Computed values

Calculations on InGaSbCl (P3m1) (on the lattice of InGaSbBr) with rev-vdW-DF2 yield an average nearest-neighbor distance ⟨dNN⟩ of 2.740 Å and a mean Cl-site bond distance (CN = 3) of 2.737 Å.

With DFT (PBE), we obtain for SnSi3Ge4 (Amm2) (-3% (001) biaxial strain, out-of-plane dimension fixed) an average nearest-neighbor distance ⟨dNN⟩ of 2.404 Å, a shortest Ge nearest-neighbour distance of 2.355 Å and a longest Ge bond length in the first coordination shell of 2.562 Å.

With DFT (PBEsol), we obtain for an atomically thin sheet of SnSSe (+0.8% in-plane biaxial strain) an average nearest-neighbor distance ⟨dNN⟩ of 2.631 Å, a distance between the outermost atomic planes of 3.040 Å, a shortest S nearest-neighbour distance of 2.602 Å and a longest S bond length in the first coordination shell of 2.602 Å.

Calculations on WMoS4 (P-6m2) (under +5.4% shear between [1-100] and [0001]) with PBE+D3(BJ) yield an average nearest-neighbor distance ⟨dNN⟩ of 2.401 Å, a shortest W nearest-neighbour distance of 2.404 Å and a longest W bond length in the first coordination shell of 2.410 Å.